First-principles data

crystal & symmetry & system & method & remark & result \\
\hline
zircon-type hafnium silicate & - & complex of a P-on-Si substitution and a Ti-on-Hf substitution, lowest formation energy configuration for each q & DD-r2SCAN & not checked against measurements & lowest principal value of the elastic dipole (positive if it expands the crystal) (charge +1, Fermi level at the valence band top) -14.0 eV; middle principal value of the elastic dipole (positive if it expands the crystal) (charge +1, Fermi level at the valence band top) -13.2 eV; highest principal value of the elastic dipole (positive if it expands the crystal) (charge +1, Fermi level at the valence band top) -13.1 eV \\
wurtzite aluminum nitride & P6$_3$mc & complex of a Be-on-Al substitution and a missing N atom, lowest formation energy configuration for each q & DD-r2SCAN & not checked against measurements & lowest principal value of the elastic dipole (positive if it expands the crystal) (charge +2, Fermi level at the valence band top) -2.1 eV; middle principal value of the elastic dipole (positive if it expands the crystal) (charge +2, Fermi level at the valence band top) 1.2 eV; highest principal value of the elastic dipole (positive if it expands the crystal) (charge +2, Fermi level at the valence band top) 12.1 eV \\
cubic boron nitride & - & complex of a Be-on-B substitution and a S-on-N substitution, lowest formation energy configuration for each q & DFT-r2SCAN & not checked against measurements & lowest principal value of the elastic dipole (positive if it expands the crystal) (charge 0) 24.7 eV; middle principal value of the elastic dipole (positive if it expands the crystal) (charge 0) 29.2 eV; highest principal value of the elastic dipole (positive if it expands the crystal) (charge 0) 29.2 eV \\
zinc-blende GaAs & F-43m & Zn on Ga's site next to a vacancy of Ga, in the lowest form on its migration path & DFT-HSE06 & the pair may not be bound; a rival form or path lies close; the same calculation in r2SCAN missed its lab check & lowest principal value of the elastic dipole (positive if it expands the crystal) (charge -4, Fermi level at the valence band top) -5.4 eV; middle principal value of the elastic dipole (positive if it expands the crystal) (charge -4, Fermi level at the valence band top) -4.8 eV; highest principal value of the elastic dipole (positive if it expands the crystal) (charge -4, Fermi level at the valence band top) -4.6 eV \\
CaF$_2$ (calcium fluoride) & Fm$\bar{3}$m & complex of a Na-on-Ca substitution and a missing F atom, lowest formation energy configuration for each q & DFT-HSE06 & not checked against measurements & lowest principal value of the elastic dipole (positive if it expands the crystal) (charge 0) -0.4 eV; middle principal value of the elastic dipole (positive if it expands the crystal) (charge 0) 0.2 eV; highest principal value of the elastic dipole (positive if it expands the crystal) (charge 0) 0.2 eV \\
theta-alumina & - & N interstitial defect, at the energy minimum of the migration path & DFT-PBEsol & a rival form or path lies close; not checked against measurements & lowest principal value of the elastic dipole (positive if it expands the crystal) (charge -3, Fermi level at the valence band top) 6.1 eV; middle principal value of the elastic dipole (positive if it expands the crystal) (charge -3, Fermi level at the valence band top) 24.8 eV; highest principal value of the elastic dipole (positive if it expands the crystal) (charge -3, Fermi level at the valence band top) 26.5 eV \\
tetragonal germanium dioxide & - & Pd interstitial defect, at the energy minimum of the migration path & DFT-PBEsol & a rival form or path lies close; not checked against measurements & lowest principal value of the elastic dipole (positive if it expands the crystal) (charge 0) 24.9 eV; middle principal value of the elastic dipole (positive if it expands the crystal) (charge 0) 26.0 eV; highest principal value of the elastic dipole (positive if it expands the crystal) (charge 0) 34.4 eV \\
zinc-blende InP & F-43m & Hf on In's site next to a vacancy of In, in the lowest form on its migration path & DFT-PBEsol & the same calculation in r2SCAN missed its lab check & lowest principal value of the elastic dipole (positive if it expands the crystal) (charge -2, Fermi level at the valence band top) -11.7 eV; middle principal value of the elastic dipole (positive if it expands the crystal) (charge -2, Fermi level at the valence band top) -10.6 eV; highest principal value of the elastic dipole (positive if it expands the crystal) (charge -2, Fermi level at the valence band top) -10.3 eV \\
m-hafnium oxide & - & complex of a W-on-Hf substitution and an Y-on-Hf substitution, lowest formation energy configuration for each q & DFT-HSE06 & the supercell may bias an open shell's anisotropy; not checked against measurements & lowest principal value of the elastic dipole (positive if it expands the crystal) (charge 0) 1.8 eV; middle principal value of the elastic dipole (positive if it expands the crystal) (charge 0) 3.0 eV; highest principal value of the elastic dipole (positive if it expands the crystal) (charge 0) 3.0 eV \\
α-quartz silica & P3$_2$21 & complex of a Ge-on-Si substitution and interstitial O, lowest formation energy configuration for each q & DFT-r2SCAN & not checked against measurements & lowest principal value of the elastic dipole (positive if it expands the crystal) (charge -2, Fermi level at the valence band top) 1.1 eV; middle principal value of the elastic dipole (positive if it expands the crystal) (charge -2, Fermi level at the valence band top) 9.8 eV; highest principal value of the elastic dipole (positive if it expands the crystal) (charge -2, Fermi level at the valence band top) 12.6 eV \\
wurtzite gallium nitride & - & complex of a Ca-on-Ga substitution and a Cd-on-Ga substitution, lowest formation energy configuration for each q & HSEsol & the spin is unsure; not checked against measurements & lowest principal value of the elastic dipole (positive if it expands the crystal) (charge +1, Fermi level at the valence band top) 20.1 eV; middle principal value of the elastic dipole (positive if it expands the crystal) (charge +1, Fermi level at the valence band top) 24.4 eV; highest principal value of the elastic dipole (positive if it expands the crystal) (charge +1, Fermi level at the valence band top) 30.7 eV \\
zinc-blende gallium antimonide & - & Cr-on-Ga substitution, lowest formation energy configuration for each q & DFT-r2SCAN & not checked against measurements & lowest principal value of the elastic dipole (positive if it expands the crystal) (charge -1, Fermi level at the valence band top) -2.3 eV; middle principal value of the elastic dipole (positive if it expands the crystal) (charge -1, Fermi level at the valence band top) 2.4 eV; highest principal value of the elastic dipole (positive if it expands the crystal) (charge -1, Fermi level at the valence band top) 2.4 eV \\
β-gallium oxide & - & Ir-on-Ga substitution, lowest formation energy configuration for each q & DD-r2SCAN & not checked against measurements & lowest principal value of the elastic dipole (positive if it expands the crystal) (charge 0) 2.7 eV; middle principal value of the elastic dipole (positive if it expands the crystal) (charge 0) 5.3 eV; highest principal value of the elastic dipole (positive if it expands the crystal) (charge 0) 6.4 eV \\
4H-silicon carbide & - & complex of an O-on-C substitution and a S-on-C substitution, lowest formation energy configuration for each q & DD-r2SCAN & not checked against measurements & lowest principal value of the elastic dipole (positive if it expands the crystal) (charge 0) 8.7 eV; middle principal value of the elastic dipole (positive if it expands the crystal) (charge 0) 20.7 eV; highest principal value of the elastic dipole (positive if it expands the crystal) (charge 0) 35.5 eV \\
hexagonal lanthanum oxide & P$\bar{3}$m1 & complex of a Zr-on-La substitution and a missing O atom, lowest formation energy configuration for each q & DD-r2SCAN & not checked against measurements & lowest principal value of the elastic dipole (positive if it expands the crystal) (charge +1, Fermi level at the valence band top) -6.8 eV; middle principal value of the elastic dipole (positive if it expands the crystal) (charge +1, Fermi level at the valence band top) -4.8 eV; highest principal value of the elastic dipole (positive if it expands the crystal) (charge +1, Fermi level at the valence band top) -0.2 eV \\
monoclinic zirconia & P2$_1$/c & complex of a C-on-O substitution and a La-on-Zr substitution, lowest formation energy configuration for each q & DFT-HSE06 & not checked against measurements & lowest principal value of the elastic dipole (positive if it expands the crystal) (charge -1, Fermi level at the valence band top) 18.8 eV; middle principal value of the elastic dipole (positive if it expands the crystal) (charge -1, Fermi level at the valence band top) 21.2 eV; highest principal value of the elastic dipole (positive if it expands the crystal) (charge -1, Fermi level at the valence band top) 29.6 eV \\